Simulation summary

Formula, Space group, System, Functional, Remark, Result
rhombohedral BaGaSrZn, "R3m, no. 160", -, HSE06, -, density of states within about 0.2 eV of the Fermi level 0.891 states/eV per atom; mean Fermi velocity 2.682 10⁵ m/s
cubic AuBaSbSr, "F-43m, no. 216", -, PET-MAD-S 1.6 (machine-learned potential), -, bulk modulus 36 GPa
orthorhombic F3OW, "Cmcm, no. 63", "+2.4% biaxial strain in the (100) plane, other dimensions held", LAK, -, calculated band gap 0.00 eV
rhombohedral ordered Sr2Ge0.5Sn0.5, "R-3m, no. 166", -, r2SCAN, without LO-TO splitting, highest zone-center phonon frequency 128 cm-1
tetragonal CsMgRbSe2, "I-4m2, no. 119", -, optB88-vdW, -, hole mass (harmonic mean over directions) 2.757 m_e
triclinic AlBr3Cl3Rb, "P1, no. 1", -, LDA, doubtful: it includes the strain energy of another functional's geometry, energy of mixing from RbAlBr6 and RbAlCl6 in the P1 structure 6.918 meV/atom
hexagonal NaNbTe2, "P-6m2, no. 187", -, PBEsol, -, elastic constant C33 85.99 GPa; elastic constant C44 12.35 GPa; Poisson's ratio (Hill average) 0.299; longitudinal speed of sound in a polycrystal 3.612 km/s; transverse speed of sound in a polycrystal 1.935 km/s; elastic Debye temperature 220.3 K
tetragonal AsBaPt2, "I-42d, no. 122", -2% uniaxial strain along [110], HSE06, -, calculated band gap 0.00 eV
monoclinic OP2Zr2, "C2/m, no. 12", -3% biaxial strain in the (100) plane, PET-MAD-S 1.6 (machine-learned potential), -, volume 18.1 Å³/atom
tetragonal Ca3In2O6, "I4/mmm, no. 139", -, PBEsol, -, mean electron effective mass 0.30 m_e
trigonal Ag2MgSi2Sr, "P-3m1, no. 164", -, HSE06, -, calculated band gap 0.00 eV
orthorhombic ordered ZnS0.2Te0.8, "Imm2, no. 44", -, SCAN+rVV10, doubtful: the cell isn't fully relaxed, mean electron effective mass 0.13 m_e
orthorhombic ordered NbW0.5Mo0.5, "Cmm2, no. 35", -, r2SCAN, -, electron-phonon coupling constant λ 0.368; electrons' mean free path at 300 K 10.70 nm
monoclinic Al2GaV3Zn6, "C2/m, no. 12", -2.25% biaxial strain in the (001) plane, HSE06, -, calculated band gap 0.00 eV
tetragonal CoZr2, "I4/mcm, no. 140", -, HISS, -, lowest optical phonon at the zone centre (negative if imaginary) 94.09 cm⁻¹
LiZrPtGa, F-43m, +1.5% biaxial strain in the (001) plane, PBEsol, -, calculated smallest direct gap 1.694 eV
monoclinic Br4Cs2Pb, "C2/m, no. 12", -1% biaxial strain in the (010) plane, PBEsol, -, static dielectric constant 11.8
TaV2N3, P4/mmm, -, HSE06, -, calculated band gap 0.00 eV
Zr4PdAu, P4/mmm, -, LDA, -, formation energy -0.48 eV/atom
rhombohedral ordered ReSTe0.75Se0.25, "R3m, no. 160", -, MACE-MPA-0 (machine-learned potential), -, formation energy -0.43 eV/atom
LaAl2GaN4, Pmm2, -, r2SCAN, -, mean electron effective mass 0.43 m_e
PdCuP2, P-3m1, -, PBEsol+DMFT, -, largest lasting moment of a d shell in the paramagnet 0.021 μB; largest instantaneous moment of a d shell 0.844 μB; mass enhancement of the quasiparticles 1.010
tetragonal CuKNa4O2Se, "P4/mmm, no. 123", -, PBEsol, doubtful: two programs disagree under PBEsol, birefringence (extraordinary less ordinary index) 0.036
Lu3InC6N12, R3, -, PBEsol, -, mean electronic relative permittivity 4.000; long-wavelength refractive index (mean over directions) 2.000; birefringence (extraordinary less ordinary index) 0.607